At the r²SCAN level, Al4Co3Ru [Im-3m] shows a theoretical band-gap energy of 0.0 eV.
At the HSE06 level, a two-dimensional crystal of ordered ZrNCl0.5Br0.5 [R3m] (3 layers thick) shows a theoretical band-gap energy of 2.2 eV.